Simulation summary

[r2SCAN] La8As4PSe3 (R-3m), neutral missing As atom (site 1 of 2), 32 atoms/cell: mean radial shift ⟨Δr⟩ of the defect's first neighbours (negative if inward) = 0.064 angstrom, maximum host-atom displacement = 0.064 angstrom
[r2SCAN] Ni4MgP2 (P4_2/mnm), neutral P antisite on the Ni site, 28 atoms/cell: mean radial shift ⟨Δr⟩ of the defect's first neighbours (negative if inward) = 0.086 angstrom, maximum host-atom displacement = 0.100 angstrom
[r2SCAN+D3(BJ)] Ga7InTe3Se5 (P3m1), neutral missing Te atom (site 3 of 3), 48 atoms/cell: mean radial shift ⟨Δr⟩ of the defect's first neighbours (negative if inward) = -0.430 angstrom, maximum host-atom displacement = 0.452 angstrom
[r2SCAN] Ga8AsSb7 (P2), neutral Sb vacancy (site 1 of 3), 32-atom cell: mean radial shift ⟨Δr⟩ of the defect's first neighbours (negative if inward) = -0.551 angstrom, maximum host-atom displacement = 0.749 angstrom
[r2SCAN+D3(BJ)] Ga4TeS3 (P3m1), neutral missing Ga atom (site 1 of 4), 32 atoms/cell: mean radial shift ⟨Δr⟩ of the defect's first neighbours (negative if inward) = 0.087 angstrom, maximum host-atom displacement = 0.691 angstrom
[HSE06] SnMgO2 (Fmm2), neutral missing O atom (site 2 of 2), 36 atoms/cell: mean radial shift ⟨Δr⟩ of the defect's first neighbours (negative if inward) = -0.012 angstrom, maximum host-atom displacement = 0.168 angstrom
[r2SCAN] RuHf2Si2 (C2/m), neutral missing Hf atom (16-fold site), 30 atoms/cell: mean radial shift ⟨Δr⟩ of the defect's first neighbours (negative if inward) = -0.019 angstrom, maximum host-atom displacement = 0.103 angstrom
[r2SCAN] Ca3CoRhO6 (R-3c), neutral Ca-on-Co antisite, 44-atom cell: mean radial shift ⟨Δr⟩ of the defect's first neighbours (negative if inward) = 0.183 angstrom, maximum host-atom displacement = 0.189 angstrom
[HSE06] Al7GaP8 (P-42m), neutral missing Al atom (site 3 of 4), 64 atoms/cell: mean radial shift ⟨Δr⟩ of the defect's first neighbours (negative if inward) = 0.005 angstrom, maximum host-atom displacement = 0.025 angstrom
[r2SCAN] Ga2MgSe2Te2 (P1), neutral Mg antisite on the Ga site (site 1 of 2), 35 atoms/cell: mean radial shift ⟨Δr⟩ of the defect's first neighbours (negative if inward) = 0.140 angstrom, maximum host-atom displacement = 0.225 angstrom
[r2SCAN] delafossite PdRhO2, neutral missing O atom, 28 atoms/cell: mean radial shift ⟨Δr⟩ of the defect's first neighbours (negative if inward) = -0.136 angstrom, maximum host-atom displacement = 0.242 angstrom
[r2SCAN] RhFeBaP2 (I-4m2), neutral missing Ba atom, 25 atoms/cell (remark: doubtful: the result may have an error that comes from the set-up or the analysis): mean radial shift ⟨Δr⟩ of the defect's first neighbours (negative if inward) = -0.031 angstrom